Sr4Mg6F19 (space group I23); r2SCAN; real dielectric function ε1(633 nm): 0.80; ε″(633 nm): 0.35